## AlCuF₄ (P-43m, No. 215), under 4 GPa pressure
B3LYP results
calculated E_gap: 2.58 eV